First-principles data

According to r2SCAN, FeCr2Se4 (100) (space group C2/m, no. 12) (terminated by Cr over Se) has a work function of 5.67 eV.

At the r2SCAN level, hexagonal diamond silicon (10-10) (space group P6_3/mmc, no. 194) (terminated by Si over Si) shows a tensile surface stress averaged over directions of -0.9 N/m.

At the r2SCAN level, Ni3Pt5 (104) (space group P4/mmm, no. 123) (terminated by Ni3Pt5 over Ni3Pt5) shows a tensile surface stress averaged over directions of 3.0 N/m.

At the r2SCAN level, Ta2MoO6 (310) (space group C2/m, no. 12) (terminated by O over O, TaO and Mo) shows a surface energy of 1.13 J/m².

At the r²SCAN with HSE06 band edges level, Li_Zn in Zn2OS (space group I-42d, no. 122) (remark: further charges may be stable) shows a zero phonon line (electron capture at charge 0) of 1.94 eV, a relaxation energy (electron capture at charge 0) of 0.68 eV, a mean phonon energy (electron capture at charge 0) of 35 meV, a lower bound on the Huang Rhys factor (electron capture at charge 0) of 19.2, a classical barrier to nonradiative capture (electron capture at charge 0) of 0.58 eV and an emission peak if radiative (electron capture at charge 0) of 1.26 eV.

According to r²SCAN+rVV10, Ba2TiS4 (10-1) (space group P2_1/m, no. 11) (terminated by Ba over S) has an outer atoms move out from slab middle (Ba) of -0.15 Å.

According to r²SCAN+rVV10, HgCd2Te2Se (110) (space group Cmc2_1, no. 36) (terminated by HgCdTeSe over Cd) has an outer atoms move out from slab middle (Te) of 0.23 Å, an outer atoms move out from slab middle (Cd) of -0.57 Å, an outer atoms move out from slab middle (Hg) of -0.52 Å and an outer atoms move out from slab middle (Se) of 0.09 Å.

According to HSE06, Se_P in AgP15 (space group P-1, no. 2) (atomic position 2i: 0.37, 0.55, 0.63) has a transition level above valence band (+1/0) of 1.28 eV, a transition level below conduction band (+1/0) of 0.36 eV, a transition level above valence band (0/-1) of 1.30 eV and a transition level below conduction band (0/-1) of 0.34 eV.

At the r2SCAN level, the (010) surface of WO3 (space group P21/c) (ending in W over O) shows an outer atoms move out from slab middle (W) of -0.88 Å.

According to r²SCAN with HSE06 band edges, wurtzite AlAs (space group P63mc) has a p type limit above valence band of -0.58 eV and a n type limit below conduction band of -0.14 eV.

According to r²SCAN+rVV10 with HSE06 band edges, Ga_Ge in α-germanium monoselenide (optimal growth conditions for forming the defect) has a formation energy with Fermi level in mid gap of 0.87 eV.

At the HSE06 level, Hg2SnSiP4 (001) (space group I-4, no. 82) (terminated by a half-occupied layer of P over HgSi, from the bulk band edges) shows an ionization energy of 5.70 eV.